Within DFT-r2SCAN, a La–Ti defect pair (La_Zr–Ti_Zr) in monoclinic O₂Zr (in the q = -1 charge state) (remark: such values missed their lab check) is found to have an initial-state O 1s core-level binding energy shift relative to the pristine crystal for an atom 0.9 Å from the defect center of 0.08 eV, an initial-state O 1s core-level binding energy shift relative to the pristine crystal for an atom 2.1 Å from the defect center of 0.11 eV, an initial-state O 1s core-level binding energy shift relative to the pristine crystal for an atom 2.4 Å from the defect center of 0.21 eV, an initial-state O 1s core-level binding energy shift relative to the pristine crystal for an atom 2.6 Å from the defect center of -0.28 eV, an initial-state contribution to the O 1s XPS binding-energy shift from the pristine crystal, averaged over 2 atoms 3.1 Å from the defect centre of -0.21 eV and an initial-state O 1s core-level binding-energy shift relative to the perfect crystal (single atom 3.2 Å from the defect center, lower value of the 2 inequivalent sites at that distance) of -0.48 eV. Within DFT-r2SCAN, a F–Hf defect pair (F_O–Hf_Al) in alpha-Al₂O₃ (R3̄c, No. 167) (in the q = 0 charge state) (remark: such values missed their lab check) is found to have an initial-state O 1s core-level binding energy shift relative to the pristine crystal for an atom 2.1 Å from the defect center of 0.07 eV, an initial-state O 1s core-level binding energy shift relative to the pristine crystal for an atom 2.2 Å from the defect center of -0.15 eV, an initial-state O 1s core-level binding energy shift relative to the pristine crystal for an atom 2.5 Å from the defect center of -0.73 eV, an initial-state O 1s core-level binding energy shift relative to the pristine crystal for an atom 2.6 Å from the defect center of -0.73 eV, an initial-state O 1s core-level binding energy shift relative to the pristine crystal for an atom 2.7 Å from the defect center of -0.14 eV and an initial-state O 1s core-level binding energy shift relative to the pristine crystal for an atom 3.0 Å from the defect center of 0.16 eV. A F–Y defect pair (F_O–Y_Ge) in α-quartz GeO₂ (in the q = -2 charge state) was studied in DFT-r2SCAN (remark: such values missed their lab check), where its initial-state O 1s core-level binding energy shift relative to the pristine crystal for an atom 3.3 Å from the defect center equals -0.98 eV, its initial-state O 1s core-level binding-energy shift relative to the perfect crystal (single atom 3.4 Å from the defect center, lower value of the 2 inequivalent sites at that distance) equals -1.91 eV, its initial-state O 1s core-level binding energy shift relative to the pristine crystal for an atom 3.4 Å from the defect center (higher value of 2 inequivalent site types at that distance) equals -1.78 eV, its O 1s EB(defective) − EB(pristine), initial state only, single atom, 3rd highest value of 3 kinds of site at 3.5 Å from the defect centre equals -1.43 eV, its initial-state ΔEB(O 1s) w.r.t. perfect crystal (one atom at r = 3.5 Å from defect center, 2nd highest value of 3 site types at this r) equals -1.24 eV and its initial-state ΔEB(O 1s), defective minus perfect crystal, for a single atom 3.5 Å from the defect centre (highest signed value of 3 site types there) equals -1.02 eV. A Lu–S defect pair (Lu_Hf–S_O) in monoclinic HfO₂ (P2₁/c, No. 14) (charge state -1, at the O site coordinated by 3 Hf at 2.04–2.14 Å) was studied in DFT-r2SCAN (remark: such values missed their lab check), where its initial-state contribution to the O 1s XPS binding-energy shift from the pristine crystal, averaged over 2 atoms 3.5 Å from the defect centre equals -0.29 eV, its initial-state O 1s core-level binding-energy shift relative to the perfect crystal (single atom 3.9 Å from the defect center, lower value of the 2 inequivalent sites at that distance) equals -0.39 eV and its initial-state O 1s core-level binding energy shift relative to the pristine crystal for an atom 3.9 Å from the defect center (higher value of 2 inequivalent site types at that distance) equals -0.17 eV. A Si–Sr defect pair (Si_Al–Sr_La) in rhombohedral perovskite AlLaO₃ (in the q = 0 charge state) was studied in DFT-r2SCAN (remark: such values missed their lab check), where its initial-state O 1s core-level binding energy shift relative to the pristine crystal for an atom 3.1 Å from the defect center (higher value of 2 inequivalent site types at that distance) equals 0.34 eV, its average initial-state O 1s core-level shift (CLS, binding-energy scale) from pristine bulk for 2 atoms in the shell 3.2 Å from the defect center, lower in value of the shell's 2 environments equals -0.08 eV, its initial-state O 1s core-level binding energy shift relative to the pristine crystal for an atom 3.2 Å from the defect center (higher value of 2 inequivalent site types at that distance) equals 0.35 eV, its initial-state O 1s core-level binding energy shift relative to the pristine crystal for an atom 3.3 Å from the defect center equals -0.03 eV, its initial-state O 1s core-level binding energy shift relative to the pristine crystal for an atom 4.0 Å from the defect center equals -0.21 eV and its initial-state O 1s core-level binding energy shift relative to the pristine crystal for an atom 4.2 Å from the defect center equals -0.12 eV. Within DFT-r2SCAN, a Sc–Sr defect pair (Sc_Hf–Sr_Hf) in HfO₄Zr (Pc, No. 7) (polar orthorhombic, layer-by-layer Hf/Zr ordering on (001), defect charge -1) (remark: such values missed their lab check) is found to have an initial-state O 1s core-level binding energy shift relative to the pristine crystal for an atom 1.5 Å from the defect center of 2.80 eV, an initial-state O 1s core-level binding energy shift relative to the pristine crystal for an atom 1.8 Å from the defect center of -0.12 eV, an initial-state O 1s core-level binding energy shift relative to the pristine crystal for an atom 2.2 Å from the defect center of -0.23 eV, an initial-state O 1s core-level binding-energy shift relative to the perfect crystal (single atom 2.8 Å from the defect center, lower value of the 2 inequivalent sites at that distance) of -0.57 eV, an initial-state O 1s core-level binding energy shift relative to the pristine crystal for an atom 2.8 Å from the defect center (higher value of 2 inequivalent site types at that distance) of 2.60 eV and an initial-state O 1s core-level binding energy shift relative to the pristine crystal for an atom 2.9 Å from the defect center of -0.46 eV.